At the r²SCAN level, the (111) surface plane of RuBe₅ [No. 216] shows a r2SCAN molecular adsorption energy of CH₄ of -0.06 eV. At the r²SCAN level, the (110) surface plane of Sr₃SbO [No. 221] shows a r2SCAN molecular adsorption energy of CH₄ of -0.15 eV. At the r²SCAN level, the (001) surface plane of Rh₃GaAs₂ [No. 11] shows a r2SCAN molecular adsorption energy of CH₄ of -0.07 eV. According to r²SCAN, the (112̄0) surface plane of Sm₃BeAlO₇ [No. 173] has a r2SCAN molecular adsorption energy of CH₄ of -0.31 eV. According to r²SCAN, the (111) surface plane of LuCu₄Ag [No. 216] has a r2SCAN molecular adsorption energy of CH₄ of -0.18 eV. According to r²SCAN, the (0001) surface plane of Co₁₈Ni₁₄IrCu₇ [No. 160] has a r2SCAN molecular adsorption energy of CH₄ of -0.09 eV. At the r²SCAN level, the (0001) surface plane of Ca₅P₃ [No. 193] shows a r2SCAN molecular adsorption energy of CH₄ of -0.25 eV. At the r²SCAN level, the (111) surface plane of LaTh₂Sc [No. 123] shows a r2SCAN molecular adsorption energy of CH₄ of -0.13 eV.